Simulation summary

compound	symmetry	method	result
Rb6SnF12	R-3	r²SCAN	net spin moment (with spin-orbit coupling) 2.00 μB per formula unit
MnYCsSe3	Cmcm	r²SCAN	Neel temperature 96 K; mean field temperature 221 K; Curie Weiss temperature -279 K; magnon bandwidth 27 meV; fastest magnon speed 17 km/s; slowest magnon speed 0.16 km/s